Computed values

r²SCAN gives PdCuAu2 (space group P4/mmm) a first-neighbor distance r(Cu–Au) of 2.79 Å and a first-neighbor distance r(Pd–Au) of 2.79 Å. r²SCAN gives K2BaCd2H8 (space group R-3m) a first-neighbor distance r(Cd–H) of 1.82 Å, a first-neighbor distance r(K–H) of 2.72 Å and a first-neighbor distance r(Ba–H) of 2.73 Å. r²SCAN predicts that La3RuPt (space group Pnma) has a first-neighbor distance r(La–Ru) of 2.46 Å and a first-neighbor distance r(La–Pt) of 3.01 Å. r²SCAN predicts that CuAgAu2 (space group I4/mmm) has a first-neighbor distance r(Ag–Au) of 2.82 Å and a first-neighbor distance r(Cu–Au) of 2.82 Å. r²SCAN predicts that Rh3PtSn4 (space group Pm) has a first-neighbor distance r(Rh–Sn) of 2.62 Å and a first-neighbor distance r(Pt–Sn) of 2.70 Å. r²SCAN gives Ru2GeSb (space group Pmc21) a first-neighbor distance r(Ru–Ge) of 2.41 Å and a first-neighbor distance r(Ru–Sb) of 2.61 Å. r2SCAN+rVV10 gives ScCmCl6 (space group C2) a first-neighbor distance r(Sc–Cl) of 2.49 Å and a shortest Cm–Cl bond length of 2.70 Å. r²SCAN predicts that Zr4Ni2Ga5 (space group P2/m) has a shortest Ni–Ni bond length of 2.47 Å, a first-neighbor distance r(Ni–Ga) of 2.55 Å, a first-neighbor distance r(Zr–Ni) of 2.63 Å and a shortest Ga–Ga bond length of 2.65 Å. r²SCAN predicts that Sc3Ni8Cu (space group R3m) has a shortest Ni–Ni bond length of 2.36 Å, a first-neighbor distance r(Sc–Ni) of 2.67 Å and a first-neighbor distance r(Ni–Cu) of 2.71 Å. r²SCAN gives BaSr2Zn2 (space group C2/c) a shortest Zn–Zn bond length of 2.59 Å, a first-neighbor distance r(Sr–Zn) of 3.21 Å and a first-neighbor distance r(Ba–Zn) of 3.56 Å. r²SCAN gives La2Pd3CuAs4 (space group P-4m2) a first-neighbor distance r(Pd–As) of 2.49 Å, a first-neighbor distance r(Cu–As) of 2.56 Å and a first-neighbor distance r(La–Pd) of 3.32 Å. r²SCAN gives CaNiZn2 (space group Cmcm) a first-neighbor distance r(Ni–Zn) of 2.45 Å and a first-neighbor distance r(Ca–Ni) of 2.84 Å. r²SCAN gives BiMgO(PO4) (space group P21/c) a first-neighbor distance r(P–O) of 1.54 Å, a first-neighbor distance r(Mg–O) of 2.01 Å and a first-neighbor distance r(Bi–O) of 2.14 Å. r²SCAN gives PrFe2Ge2 (space group I4/mmm) a first-neighbor distance r(Fe–Ge) of 2.48 Å and a first-neighbor distance r(Pr–Ge) of 3.14 Å. r2SCAN+rVV10 gives C18H10BrFNNiS10 (space group P1) a first-neighbor distance r(Ni–S) of 2.14 Å. r²SCAN predicts that Mn3Pd12Al (space group P4/mmm) has a first-neighbor distance r(Pd–Al) of 2.72 Å, a shortest Pd–Pd bond length of 2.72 Å and a first-neighbor distance r(Mn–Pd) of 2.76 Å.